Calculated properties

lithium dihydrogen phosphite in Pna21, orthorhombic by r2SCAN meta-GGA => Psp 37.6 μC/cm2, ferroelectric switching barrier (upper bound) 73.5 meV per atom, potential-well depth of the polar phase (upper limit) 50.7 meV per atom, ideal polarisation reversal field (upper limit) 118 MV/cm, energy of the nonpolar reference structure relative to the polar phase 50.7 meV per atom
In2Zn3Te6 in R3, rhombohedral by r2SCAN+rVV10 => Psp 49.0 μC/cm2, ferroelectric switching barrier (upper bound) 141 meV per atom, potential-well depth of the polar phase (upper limit) 141 meV per atom, ideal polarisation reversal field (upper limit) 33.8 MV/cm, energy of the nonpolar reference structure relative to the polar phase 141 meV per atom